First-principles data

## wurtzite Al₀.₆₇Sc₀.₃₃N(0001) sandwiched between short-circuited Ru(0001) electrodes, 10 cation planes thick, ordered alloy with zigzag chains of the rarer cation, hcp Ru strained to fit the film, abrupt single-domain model, at the interface that the polarization points toward
r²SCAN+rVV10 results
remark: not checked against measurements
distance from the film's outermost cations to the electrode's first plane: 2.54 Å
buckling of the electrode's first plane: 0.19 Å
Bader charge of the nearer half of the electrode: -4.23 e/nm²
mean Bader charge of the film's outermost N: -2.20 e
greatest height of the film's N beyond its outermost cations: -0.43 Å